gas-phase reaction between RhH(PF3)4 and atomic O yielding Rh(PF3)4 and OH by abstraction
functional: PW6B95-D3(BJ)//ωB97X-D3(BJ)
remark: the same calculation in ωB97M-V missed its lab check on transition metals' reaction enthalpies
enthalpy of reaction at 298 K: -116.9 kJ/mol

bulk solid Os(CO)4Cl2, molecular crystal, space group C2/c, Z = 2 in the primitive cell
functional: r2SCAN+rVV10//rev-vdW-DF2
remark: the same calculation in rev-vdW-DF2 missed its lab check on differences between like compounds
static energy of sublimation ΔE_sub, phonons and molecular vibrations excluded: 103.7 kJ/mol
Δ_subH at 298 K: 98.4 kJ/mol

Ru at the Σ9 (114)[1-10] symmetric tilt grain boundary in fcc Rh, substituting for Rh, 3.26 solute atoms per nm²
functional: r2SCAN + Landauer transport
remark: this method missed its lab check on pure metals' clean boundaries; may not be converged
solute-induced increase in specific grain boundary resistance: 0.033 fΩ m²
resistance-area product: 0.442 fΩ m²
mean electron reflection probability: 51.1 %
area-normalized Landauer conductance: 1.156 ×10¹⁵ S/m²

α-quartz GeO2, F–F complex (F_{O}–F_{O}), lowest formation energy configuration for each q
functional: DD-r2SCAN
remark: the pair may not be bound; its two charges lie on unlike sites or axes; not checked against measurements
(2+/0) defect level above the top of the valence band: 4.38 eV
dε(+2/0)/dP, referenced to the VBM: 30 meV/GPa
pressure coefficient of EC − ε(+2/0): 18 meV/GPa